DFT results

YSc3Se6 (P21/m)
functional: r²SCAN
electron effective mass: 0.83 electron masses